DFT results

Co₃Pd (P6₃/mmc, hexagonal) / DFT (PBEsol) / polycrystalline shear wave velocity 3.081 km/s / θD from the mean sound velocity 453.6 K
MnNi₄Si₄Ge₂ (C2, monoclinic) / MACE-MPA-0 (machine-learned potential) / polycrystalline shear wave velocity 2.835 km/s / θD from the mean sound velocity 392.1 K
NaAgTe₂O₇ (Imma, orthorhombic) / SevenNet-0 (machine-learned potential) / polycrystalline shear wave velocity 3.062 km/s / θD from the mean sound velocity 428.7 K
In₄PAsBiSb (Pm, monoclinic) / optPBE-vdW / polycrystalline shear wave velocity 1.791 km/s / θD from the mean sound velocity 185.2 K
Sr₄AlGa₅ (Amm2, orthorhombic) / DFT (PBEsol) / polycrystalline shear wave velocity 2.459 km/s / θD from the mean sound velocity 268.9 K
K4Li3AgSe4 (I-42m) / PET-MAD-S 1.6 (machine-learned potential) / polycrystalline shear wave velocity 2.145 km/s / θD from the mean sound velocity 242.6 K
Hf2Zr4Si3 (Amm2) / PET-MAD-S 1.6 (machine-learned potential) / polycrystalline shear wave velocity 2.925 km/s / θD from the mean sound velocity 359.7 K
CaCu₃SiGe₃O₁₂ (R3̄, rhombohedral) / MACE-MPA-0 (machine-learned potential) / polycrystalline shear wave velocity 4.484 km/s / θD from the mean sound velocity 698.2 K
Co₂InSn₂Pb (Cmmm, orthorhombic) / SevenNet-l3i5 (machine-learned potential) / polycrystalline shear wave velocity 1.455 km/s / θD from the mean sound velocity 182.0 K
SrNiSn₂Pb (Imm2, orthorhombic) / PET-OMat-S (machine-learned potential) / polycrystalline shear wave velocity 1.507 km/s / θD from the mean sound velocity 170.0 K
Cd₈Se₃STe₄ (Pm, monoclinic) / MACE-MPA-0 (machine-learned potential) / polycrystalline shear wave velocity 1.567 km/s / θD from the mean sound velocity 163.5 K
Cs₂KRbTe₆ (Cm, monoclinic) / PET-OMAD-S (machine-learned potential) / polycrystalline shear wave velocity 1.310 km/s / θD from the mean sound velocity 126.8 K
Ag₂Au₆Sn (Imm2, orthorhombic) / SevenNet-l3i5 (machine-learned potential) / polycrystalline shear wave velocity 0.614 km/s / θD from the mean sound velocity 78.56 K
Hf₆Fe₂CoN₆ (Fmmm, orthorhombic) / PET-OMat-S (machine-learned potential) / polycrystalline shear wave velocity 3.322 km/s / θD from the mean sound velocity 483.8 K
HfNiRu₅Zn (Amm2, orthorhombic) / MACE-MPA-0 (machine-learned potential) / polycrystalline shear wave velocity 2.212 km/s / θD from the mean sound velocity 304.4 K
MgScZr2 (Pmm2) / DFT (PBEsol) / polycrystalline shear wave velocity 2.688 km/s / θD from the mean sound velocity 316.3 K